First-principles data

We ran LDA on CaNi3Sb2 (C2/m, No. 12) and found that its calculated energy band gap is 0.0 eV.